DFT results

We ran r2SCAN+U on iron aluminate (FeAl<sub>2</sub>O<sub>4</sub>) in I4<sub>1</sub>/amd and found that its largest atomic moment is 3.31 μB, its magnetisation is 0.00 T and its lead of parallel spins over the best other order is -15 meV per magnetic atom.
We ran r2SCAN on the (011) surface of WP3 in Pnma and found that its work function is 5.03 eV.
We ran r2SCAN on K2InCr2HfS8 in C2/m and found that its volume is 24.6 Å³ per atom.
When Hf<sub>2</sub>TaO<sub>5</sub>N in P-1 is calculated with HSE06, the volume is 11.2 Å³ per atom.